DFT results

r2SCAN meta-GGA predicts that Fe diffusing by the vacancy mechanism in ditungsten carbide [P-31m, #162] (substitutional on the W site, paired with V_W) has a q_Bader(Fe) at the transition state of 0.53 e, a local magnetic moment on Fe in the transition state of 2.55 Bohr magnetons, a relaxation volume at the saddle point of -6.2 Å3, a d_min(Fe-C) at the TS of 2.02 Å and a d_min(Fe-W) at the TS of 2.55 Å.